First-principles data

formula  symmetry  system  functional  remark  result
MgNiRh2  I-4m2  V_Rh[0] (site 2 of 2), 32-atom supercell  HSE  doubtful: the average over energy may be far from the value at the Fermi level itself, and can even change the other way  density of states within about 0.4 eV of the Fermi level 0.573 states/eV per atom
V3FeN  Cmcm  -  GGA-PBEsol  -  density of states within about 0.4 eV of the Fermi level 0.948 states/eV per atom; shear modulus (Hill average) 92.11 GPa; Young's modulus (Hill average) 247.5 GPa; Poisson's ratio (Hill average) 0.344; longitudinal speed of sound in a polycrystal 7.496 km/s; transverse speed of sound in a polycrystal 3.658 km/s
AsBa2  I4/mmm  -  DFT-LDA  -  density of states within about 0.4 eV of the Fermi level 0.611 states/eV per atom
Mg4CuIn  C2/c  -  r2SCAN+rVV10  -  density of states within about 0.4 eV of the Fermi level 0.337 states/eV per atom
MoN  P31c  -  HSE  doubtful: the cells may differ in a second way, such as a distortion that only some of them made, so their differences needn't come from the stated change  density of states within about 0.4 eV of the Fermi level 0.221 states/eV per atom
FMnO3Sr2  P4/nmm  K_Sr (next to 5 F and 4 O), 12.5% K-doped  HSE12  not the ground state  density of states within about 0.4 eV of the Fermi level 0.024 states/eV per atom; spin polarisation near the Fermi level 100 %; net spin moment of the cell 15 μB; largest spin moment on one atom 3.491 μB
Ni2P3Zr2  P-1  -  EV93  -  density of states within about 0.4 eV of the Fermi level 0.457 states/eV per atom
CN3S3Sc8  R-3m  C_N[0], 60-atom supercell  mBEEF  -  density of states within about 0.4 eV of the Fermi level 0.319 states/eV per atom
In8Mg  I4/mmm  -  SOGGA  doubtful  density of states within about 0.4 eV of the Fermi level 0.470 states/eV per atom
NiAs-type STi  -  -  r2SCAN+SOC  -  density of states within about 0.4 eV of the Fermi level 0.609 states/eV per atom
D019 Co3W  P6_3/mmc  Ti_W, 1/6 substitution  BLYP  -  density of states within about 0.4 eV of the Fermi level 0.879 states/eV per atom; spin polarisation near the Fermi level -5.11 %; net spin moment of the cell 5.123 μB; largest spin moment on one atom 0.349 μB
CrGeMn2S6  R3  Cr_Mn[0] (site 1 of 2), 30-atom supercell  HSE  doubtful: the run may have ended in a false, metastable or unconverged electronic or spin state  density of states within about 0.4 eV of the Fermi level 0.178 states/eV per atom; spin polarisation near the Fermi level 31.29 %; net spin moment of the cell 27.38 μB
Pt2RhZn4  I4/mmm  -  r²SCAN  -  density of states within about 0.4 eV of the Fermi level 0.268 states/eV per atom
HfMgPtZn  F-43m  Al_Pt, 12.5% Al-doped  r2SCAN+SOC  -  density of states within about 0.4 eV of the Fermi level 0.329 states/eV per atom
Al3Mo4  I4/mmm  W_Mo (next to 6 Al and 8 Mo), 1/20 substitution  r2SCAN+rVV10  -  density of states within about 0.4 eV of the Fermi level 0.489 states/eV per atom
S2Sc6SeTe3  C2/m  V_Te[0] (site 1 of 2), 36-atom supercell  r²SCAN  -  density of states within about 0.4 eV of the Fermi level 0.512 states/eV per atom
CeMnNi4  F-43m  Sm_Ce, 1/4 substitution  HSEsol  doubtful  density of states within about 0.4 eV of the Fermi level 0.501 states/eV per atom; largest spin moment on one atom 5.526 μB
SrCuO2  Cmcm  Y substituting for Sr, 1 in 8  r2SCAN+SOC  -  density of states within about 0.4 eV of the Fermi level 0.223 states/eV per atom
La8AuZn2  P-1  neutral Au-on-Zn antisite, 33-atom cell  r²SCAN  -  density of states within about 0.4 eV of the Fermi level 1.051 states/eV per atom
GeSi2Ti3Zr3  P31m  -  HSE12s  -  density of states within about 0.4 eV of the Fermi level 0.511 states/eV per atom
Mo5W7  Cmmm  -  GGA-PBEsol  -  density of states within about 0.4 eV of the Fermi level 0.563 states/eV per atom
Sr2Ca2MgAg  P-1  -  GGA-PBEsol  -  density of states within about 0.4 eV of the Fermi level 0.996 states/eV per atom
HfSe2Te2Ti  P3m1  -  optB88-vdW  -  density of states within about 0.4 eV of the Fermi level 0.426 states/eV per atom
GaNiRu2Sc4  R-3m  Y_Sc (next to 3 Ga, 1 Ni, 4 Ru and 6 Sc), 1/16 substitution  r2SCAN+rVV10  -  density of states within about 0.4 eV of the Fermi level 0.494 states/eV per atom
Hf3CoSi3  C2/m  As substituting for Si (next to 3 Co, 5 Hf and 1 Si), 1 in 18  HSE  -  density of states within about 0.4 eV of the Fermi level 0.350 states/eV per atom
Zr3PtNi2Zn3  P31m  neutral Ni vacancy, 27-atom cell  r2SCAN+rVV10  -  density of states within about 0.4 eV of the Fermi level 0.665 states/eV per atom
PdS2V  P-6m2  S_Pd[0], 36-atom supercell  TASK  -  density of states within about 0.4 eV of the Fermi level 0.551 states/eV per atom
MgNi3B  Pm-3m  -  r²SCAN  doubtful: the average over energy may be far from the value at the Fermi level itself, and can even change the other way  density of states within about 0.4 eV of the Fermi level 0.537 states/eV per atom
Mo2Ru5  R-3m  Au_Ru (site 3 of 3), 20% Au-doped  r²SCAN  -  density of states within about 0.4 eV of the Fermi level 0.907 states/eV per atom
FeCoAl  P3m1  neutral Fe vacancy (8-fold site), 36-atom cell  HSE  -  density of states within about 0.4 eV of the Fermi level 0.250 states/eV per atom; spin polarisation near the Fermi level 1.39 %; largest spin moment on one atom 3.227 μB
ScAg2In  Fm-3m  -  r2SCAN+SOC  doubtful  density of states within about 0.4 eV of the Fermi level 0.426 states/eV per atom
Ni2PdS4  I4_1/amd  Ni_Pd[0], 28-atom supercell  HSE  -  density of states within about 0.4 eV of the Fermi level 0.377 states/eV per atom